{"formula": "the gas-phase reaction RhCp(CO)(PMe3) → RhCp(CO) + PMe3", "xc": "a collision-limit estimate on CCSD(T)//PBE0-D3(BJ)", "remark": "not checked against measurements; a ground state's spin is unsure", "log10(k∞,max/s⁻¹) at 200 °C": -9.6, "log10(k∞,max/s⁻¹) at 300 °C": -4.6, "log10(k∞,max/s⁻¹) at 400 °C": -1.1}